DFT results

Crystal & Space group & Theory & Remark & ΔEf [eV per atom] \\
\hline
Zn₅SnTe₆ & No. 156 & DFT (LDA) & doubtful: it includes the strain energy of another functional's geometry & -0.15 \\